Computed values

At the PBEsol level, a Zn_In center (4-fold site) in InTe (I4/mcm) (25% Zn) shows a computed electronic gap between occupied and empty levels of 0.000 eV. According to PBEsol+D3(BJ), Pb substituting for In in InGaSe2 (R3m) (1 in 7) has a computed electronic gap between occupied and empty levels of 0.000 eV. At the r²SCAN level, Ga₃PSb₂ (P3m1) shows a computed electronic gap between occupied and empty levels of 0.000 eV. According to PBEsol, an Oᵢ× center in GeN₂Zn (R3m) (under -0.8% of biaxial strain in the (0001) plane (on the ordered crystal's own axes), 28-atom cell) has a computed electronic gap between occupied and empty levels of 0.000 eV.